{"compound": "monoclinic ZrO2", "space_group": "P21/c", "system": "N on O's site, on the O site with 3 Zr neighbours at a mean 2.09 Å, net spin 1 μB at charge 0 and 0 μB at charge -1, in a metastable form at charge -1", "method": "DD-r2SCAN", "remark": "one charge is never the lowest (negative U); the host also self-traps holes; such barriers missed their lab check, and real ones can be far lower", "Marcus barrier for hole capture in charge state -1 [eV]": 0.36}
{"compound": "4H-carborundum", "space_group": "#186", "system": "Mg–Be complex (Mg_Si–Be_Si), at two h-type Si lattice sites, spin moment 2 μB in the 0 charge state and 1 μB in the -1 charge state, the -1 state being metastable rather than the lowest-energy form", "method": "r²SCAN", "remark": "the spin is unsure; such barriers missed their lab check, and real ones can be far lower", "Marcus barrier for hole capture in charge state -1 [eV]": 0.06}
{"compound": "diamond cubic elemental silicon", "space_group": "#227", "system": "vanadium in an interstitial position complexed with Au on a lattice site, total magnetic moment 2 μB for q = 0 and 3 μB for q = -1", "method": "HSE", "remark": "such barriers missed their lab check, and real ones can be far lower", "activation barrier for capture of an electron at charge 0, Marcus model [eV]": 0.22}